Compound	Case	Method	Remark	Bader charge of the La atom [e]	Total Bader charge of the ligands [e]	Outward displacement of the La atom [Å]	Length of the La atom's shortest bond to the surface [Å]	Number of the La atom's remaining bonds to the surface
LaF3(0001)	top La atom (originally bonded to 9 F) carrying 2 NH3, 1.33 nm² cell	r2SCAN+rVV10	a state may be metastable	2.36	0.10	0.17	2.39	8